DFT results

According to HSE06, the (10-10) surface of YbCd2 (space group P63/mmc) (15.4 Å film) has a density of electronic states g(E) within roughly 0.2 eV on either side of the Fermi level of 0.465 states/eV per atom. According to BEEF-vdW, SrCa₃Ag₈Al₈ (space group I4mm) (remark: doubtful: it includes the strain energy of another functional's geometry) has an enthalpy of mixing ΔH_mix from the P4/nmm end members SrAg₂Al₂ and CaAg₂Al₂ of 0.804 meV atom⁻¹. At the r2SCAN+D3(BJ) level, Ta substituting for Ti in HfTiSe4 (space group P2/m) (1 in 4) shows a density of electronic states g(E) within roughly 0.4 eV on either side of the Fermi level of 0.327 states/eV per atom. According to r2SCAN, Al substituting for Sn in La2Ga2Sn (space group P4/mbm) (1 in 6) has a density of electronic states g(E) within roughly 0.4 eV on either side of the Fermi level of 0.533 states/eV per atom. According to r2SCAN, the V_Nb⁰ defect (site 3 of 3) in TiNb₂N₃ (space group P6̄m2) (pure-element reservoirs, 48-atom supercell) has a defect formation enthalpy ΔH_f of 3.23 eV. At the r2SCAN+D3(BJ) level, Bi₃SbS₂Se₄ (space group Pm) shows a harmonic mean of the directional hole effective masses of 0.569 m_e, a Hill-averaged shear modulus G_H of 19.77 GPa, an E_Hill of 49.25 GPa, an enthalpy of mixing ΔH_mix from the R3m end members Sb₂SSe₂ and Bi₂SSe₂ of 2.039 meV atom⁻¹ and a ν (Hill average) of 0.246. At the PBEsol+DMFT level, Cu substituting for Co in MnCo2Al (space group Fm-3m) (25% Cu) shows a largest long-lived d-shell local moment in the paramagnetic state of 3.244 μB and a max. d-shell μ_inst of 3.458 μB. According to r2SCAN50, the In_Cd defect in Fr₂CdTe₂ (space group Ibam) (1 out of 6) (remark: doubtful) has a calculated maximum gap around the Fermi energy of 2.315 eV. At the PBEsol level, the Ge_Al defect in AgCuAl₂S₄ (space group I4̄2m) (1 out of 8) shows a substitutional energy of 2.51 eV. According to HSE06, the (100) surface of Cs₂PbF₂Cl₂ (space group I4/mmm) (12.2 Å thick film) has an average distance from each atom to its closest neighbor of 2.763 angstrom, a slab thickness between the outermost nuclei of 9.708 angstrom and a smallest interatomic separation of 2.267 angstrom. At the r2SCAN level, the Hg_In defect in Ba₂In₂O₅ (barium indium oxide) (space group P4/mmm) (1 out of 8) shows a total magnetic moment per cell of 1 μB and a max. atomic spin moment m_s of 0.204 μB. According to rVV10, a sheet of Y2CBr2 (space group R-3m) (1 layer) has an EA of 4.87 eV. At the PET-MAD-S 1.6 (machine-learned potential) level, Ga substituting for Sn (site 2 of 2) in CuSn2Sb3 (space group Cc) (1 in 12) shows a substitutional energy of -0.42 eV. According to HLE17, Hf₂Sb (space group I4/mmm) has a density of electronic states g(E) within roughly 0.2 eV on either side of the Fermi level of 0.876 states/eV per atom and a mean carrier speed at the Fermi energy of 3.042 10⁵ m/s. In the lab, undoped In2Ge2O7 (C2/m) shows a band gap of 4.43 eV. At the evGW0@PBEsol level, the As_In defect in thortveitite-type indium digermanate (space group C2/m) (1 out of 6) shows a calculated maximum gap around the Fermi energy of 3.695 eV and a calculated occupied-unoccupied gap of 3.695 eV. According to PBEsol, the Bi_Y defect (next to 2 As and 4 Se) in Y₄AsSe₃ (space group I4/mmm) (1 out of 16) has a density of electronic states g(E) within roughly 0.4 eV on either side of the Fermi level of 0.413 states/eV per atom.